Calculated properties

| formula | system | method | remark | ²H quadrupolar coupling constant (C_Q) [MHz] | electric-field-gradient (EFG) asymmetry η |
|---|---|---|---|---|---|
| InGaZnO4 in a low-density amorphous state at 5.53 g/cm³ | H atom (neighbours Zn at 1.69 Å (which has 2 O), Zn at 1.71 Å (3 O); nearest O at 2.82 and 3.01 Å) at an O vacancy holding two H (charge 0; as two H on metals; the missing O was bonded to 1 Ga and 2 Zn; nearest metals Zn at 1.7 Å, Ga at 2.2 Å, Zn at 2.6 Å, Zn at 3.3 Å and Ga at 3.7 Å) | LAK on r²SCAN geometries | such values missed their lab check, which had only other elements; a learned potential made the glass; includes a lasting rearrangement of the glass | 0.056 | 0.47 |